First-principles data

[GW (G0W0 from r²SCAN)] InSbS [Cm]: calculated band gap Eg = 1.41 eV
[r²SCAN+rVV10] K4FrCl5 [Immm]: n(K 3p) per atom summed over filled states = 6.0, centre of gravity of the occupied K 3p states with respect to the top of the valence band = -11.31 eV, n(Cl 3p) per atom summed over filled states = 5.8, centre of gravity of the occupied Cl 3p states with respect to the top of the valence band = -0.72 eV
[r²SCAN] Zn2Au2Sb [I4/mmm]: cell volume per atom = 18.8 Å3/atom
[r²SCAN] InAg3Cu [P-1]: DOS at EF = 0.26 per eV per atom
[r²SCAN+rVV10] LaBaAs2S6 [P21/c]: B0 = 35 GPa
[r²SCAN+rVV10] PdLa4Se2S [P2/m]: imaginary dielectric function ε2 (interband only) at 0.5 eV = 39, imaginary dielectric function ε2 (interband only) at 0.75 eV = 27, imaginary dielectric function ε2 (interband only) at 1 eV = 19, imaginary dielectric function ε2 (interband only) at 1.25 eV = 14, imaginary dielectric function ε2 (interband only) at 1.5 eV = 11, imaginary dielectric function ε2 (interband only) at 2 eV = 4.0
[r²SCAN+U] Ga4Mn3AcO12 [Im-3]: total magnetic moment per atom = 0.00 μB per atom
[r²SCAN+rVV10] Y6LaTe8 [Fm-3m]: Fermi-level density of states g(EF) in the presence of SOC = 0.39 per eV per atom
[r²SCAN] MoWNb14 [Cmmm]: volume-normalized absorption cross section of a small nanosphere in water (400–700 nm) = 12 μm²/μm³, volume-normalized absorption cross section of a small nanosphere in water (700–1350 nm) = 4.4 μm²/μm³
[r²SCAN] Sn2Ni2Mg3 [R-3m]: volume-normalized absorption cross section of a small nanosphere in water (400–700 nm) = 14 μm²/μm³, volume-normalized absorption cross section of a small nanosphere in water (700–1350 nm) = 6.5 μm²/μm³
[r²SCAN] Sr3Li4Ge2N6 [C2/m]: modulus of rigidity (G) = 59.1 GPa, Young's modulus (Y) = 146 GPa, Poisson's ratio σ = 0.23, density ρ = 4.46 g/cm³, hydrostatic bulk modulus = 90.8 GPa, universal anisotropy index (5G_V/GR + KV/KR − 6) = 0.24
[r²SCAN] TiCuZn6 [P4/mmm]: real part of the dielectric function at 633 nm = -3.0, Im(ε) at 633 nm = 27
[r²SCAN] CuZnS2O8 [C2/m]: CBM effective mass = 12.00 m0
[r²SCAN] Co5Ti3P4 [Pm]: Fermi-level DOS projected onto Ti 3d orbitals (per eV per Ti atom) = 0.56, Fermi-level DOS projected onto Co 3d orbitals (per eV per Co atom) = 0.42, Fermi-level DOS projected onto P 3p orbitals (per eV per P atom) = 0.091
[r²SCAN] ScRuSn [I4/mmm], 99Ru Mössbauer spectrum: Ru Mössbauer shift δ (w.r.t. Ru metal) = -0.32 mm/s, Ru quadrupole coupling constant = 0.36 mm/s, principal EFG component Vzz at the Ru site = 4.71 ×10²¹ V/m², asymmetry parameter of the electric field gradient at Ru = 0.29
[r²SCAN+rVV10] BiFeLa3 [R3m]: R(450 nm) = 49 %, R(550 nm) = 48 %, R(633 nm) = 47 %, R(650 nm) = 46 %
[r²SCAN+rVV10] C6H12F6O8S4Sr [C2/c]: mean net atomic charge of Sr from Bader analysis = 1.72 e, mean net atomic charge of H from Bader analysis = 0.10 e, mean net atomic charge of C from Bader analysis = 0.47 e, mean net atomic charge of O from Bader analysis = -1.40 e, mean net atomic charge of S from Bader analysis = 2.38 e, mean net atomic charge of F from Bader analysis = -0.67 e
[r²SCAN] scandium oxyorthosilicate [I41/amd]: modulus of rigidity (G) = 96.4 GPa, Young's modulus (Y) = 245 GPa, Poisson's ratio σ = 0.27, density ρ = 3.32 g/cm³, hydrostatic bulk modulus = 174 GPa, universal anisotropy index (5G_V/GR + KV/KR − 6) = 0.19 [experiment: Sc2SiO5 (monoclinic C2/c): density 3.52 g/cm³ (single crystal)]
[r²SCAN+rVV10] Mg2PuSb2 [P-3m1]: Fermi-level density of states g(EF) in the presence of SOC = 0.46 per eV per atom
[r²SCAN+U] triclinic cerium pentaphosphate: electron density-of-states effective mass = 25 m0, effective density of states in the conduction band at 300 K = 3.2e+21 cm⁻³, ΔE to next CB (same spin) = 0.00 eV, energy of the opposite-spin conduction band minimum above the CBM = 0.87 eV, DOS effective mass m*_DOS (holes) = 17 m0, valence band effective density of states Nv at 300 K = 1.8e+21 cm⁻³
[r²SCAN] CrAsS [Pca21]: B0 = 100 GPa
[r²SCAN] YbFe6Ga6 [Immm]: Fermi-level density of states g(EF) in the presence of SOC = 0.83 per eV per atom
[r²SCAN] Hf2N2S [P63/mmc]: electron density-of-states effective mass = 0.75 m0, effective density of states in the conduction band at 300 K = 1.6e+19 cm⁻³, splitting between the lowest and second-lowest conduction bands = 0.43 eV, hole effective mass mp* = 0.48 m0, DOS effective mass m*_DOS (holes) = 0.48 m0, valence band effective density of states Nv at 300 K = 8.3e+18 cm⁻³
[r²SCAN+rVV10] UTlLiSe3 [Cmcm]: electron density-of-states effective mass = 5.0 m0, effective density of states in the conduction band at 300 K = 2.8e+20 cm⁻³, ΔE to next CB (same spin) = 0.00 eV, hole effective mass mp* = 4.5 m0, DOS effective mass m*_DOS (holes) = 3.7 m0, valence band effective density of states Nv at 300 K = 1.8e+20 cm⁻³
[r²SCAN] InPt3Pd3 [P63/m]: calculated fundamental gap including spin–orbit effects = 0.00 eV
[r²SCAN] Bi2Ba2KO7 [I4mm]: Fermi-level density of states g(EF) in the presence of SOC = 0.11 per eV per atom
[r²SCAN+rVV10] CaLa2Te4 [I-42d]: me* in the ab plane = 0.72 m0, me* along c = 0.45 m0
[r²SCAN+U] Mo2La3O10 [P1]: Curie–Weiss θ = 0.005 K
[r²SCAN+rVV10] CdRb2Cs2Sb2 [R-3m]: CBM effective mass = 0.28 m0
[r²SCAN] Au6SrBa2 [P6/mmm]: volume-normalized absorption cross section of a small nanosphere in water (400–700 nm) = 22 μm²/μm³, volume-normalized absorption cross section of a small nanosphere in water (700–1350 nm) = 13 μm²/μm³
[r²SCAN+U] PdCoBiO6 [P-31c]: principal EFG component Vzz at the Bi site = -7.62 ×10²¹ V/m², asymmetry parameter of the electric field gradient at Bi = 0.00, size of the Bi NMR quadrupolar coupling CQ = 77.8 MHz, Bi NQR frequency ν_NQR (highest line) = 13.0 MHz, principal EFG component Vzz at the Co site = -0.01 ×10²¹ V/m², principal EFG component Vzz at the O site = -13.6 ×10²¹ V/m²
[r²SCAN] Ag2PtSc3 [Cmmm]: imaginary dielectric function ε2 (interband only) at 0.5 eV = 63, imaginary dielectric function ε2 (interband only) at 0.75 eV = 24, imaginary dielectric function ε2 (interband only) at 1 eV = 14, imaginary dielectric function ε2 (interband only) at 1.25 eV = 9.9, imaginary dielectric function ε2 (interband only) at 1.5 eV = 8.1, imaginary dielectric function ε2 (interband only) at 2 eV = 6.7